Within DFT (r2SCAN), CdAs2O6 (space group P-31m, No. 162) is found to have a density of 5.97 g/cm³, an energy above competing phases of -65 meV/atom and a cohesive energy of 4.06 eV/atom.